Computed values

HSE06 predicts that near-interfacial O_i defect in a SiO₂/Si₃N₄ stack (0.5 Å into the amorphous SiO2 from interface 2, bonded to 2 Si at charge +2, bonded to 2 Si at charge -2) (remark: one site in one model) has a total spin magnetization in charge state +1 of 1 Bohr magnetons, a shortest bond distance from the O atom, to a neighbouring Si, charge state +1 of 1.605 Å, an IAO charge on the oxygen atom (q = +1) of -0.88 e and a largest Hirshfeld atomic magnetic moment, on N, in charge state +1 of 0.37 Bohr magnetons.

rev-vdW-DF2 predicts that the bond-breaking step IrCl(CO)₃* → Ir(CO)₃* + Cl* on zinc-precovered iridium (111), 15.5 Zn nm⁻² (1.03 nm² cell) (remark: DFT didn't follow the whole path) has a breaking Ir-Cl bond distance at the TS of 2.51 Å, a TS imaginary mode frequency with a frozen slab (absolute value) of 24 cm^-1, a net charge on the adsorbate at the saddle point (Bader partitioning) of -0.58 e and an E_ZPE(TS) − E_ZPE(IS) of -0.01 eV.

r2SCAN predicts that an O atom (bonded to 2 In, 1 Ga and 1 Zn; 3.24 Å from the defect) at interstitial H (charge -1; as a hydroxyl; nearest metals In at 2.5 Å, In at 2.6 Å, In at 2.7 Å, In at 2.7 Å and In at 3.0 Å) in In-Ga-Zn oxide (amorphous, 10:1:1 metal atomic ratio) (remark: not checked against measurements; a learned potential made the glass; it may ionize in a larger cell; metals trap two of the electrons, and in HSE06 such forms are almost never as stable as charge +1; includes a lasting rearrangement of the glass; without the cell's charged background, about 0.2 eV higher per unit of positive charge; with the core hole its sign may differ) has an initial-state O 1s core-level shift (CLS) from the mean O binding energy in the defect-free film of 0.53 eV and an initial-state ΔBE(O 1s) vs. the same atom without the defect of -0.06 eV.

r2SCAN predicts that interstitial Si near the interface of SiO2 on Si(001) (model 3) (5.4 Å into the Si from interface 1, bonded to 4 Si at charge +2, bonded to 4 Si at charge -1) (remark: one site in one model; a metastable level in HSE06; the defect moves or rebonds away from this site; its depth differs with its charge; the same calculation in HSE06 missed its lab check) has a +1/0 trap level above the silicon valence band edge of 0.35 eV.

HISS gives Re on Zn's site in wurtzite ZnO (space group P63mc) (net spin 2 μB at charge +3 and 3 μB at charge +2) (remark: this method missed its lab check) an ε(+3/+2) − Ev of 2.41 eV and an Ec − ε(+3/+2) of 1.05 eV.

RPBE gives Sn substituting for Ni at the Σ9 (221)[1-10] symmetric tilt grain boundary in CsCl-type NiAl (one solute atom per 0.74 nm²) (remark: not checked against measurements; the cut leaves faces that lie above the crystal's plain ones) a Rice-Wang change in cleavage work per impurity atom (negative when embrittling), impurity at its minimum-energy site on either cleaved surface of -2.60 eV.

RPBE + harmonic transition-state theory on rescaled r2SCAN geometries and vibrations predicts that an extra O atom in amorphous Ru80P20 (mean over cells, no tunneling) (remark: not checked against measurements; a most stable site has a host atom moved to another place, and a lower one may have been missed; for H in metallic glasses such barriers are mostly above the measured ones; a learned potential made the glass; may be off by several orders of magnitude) has a log₁₀ D (D in m²/s) at 25 °C of -29.0, a log₁₀ D (D in m²/s) at 100 °C of -24.6 and a log₁₀ D (D in m²/s) at 400 °C of -16.6.

ωB97X-D3(BJ) predicts that the reactant complex of the gas-phase protolysis Hf(N(CH3)2)3Cp + N2H4 → Hf(N(CH3)2)2(NH2NH)Cp + HN(CH3)2 (singlet) has an entropy with respect to the infinitely separated reactants (298 K, 1 bar) of -188.1 J/(mol K) and a Σq_Hirshfeld (atoms of reactant 1) of -0.16 e.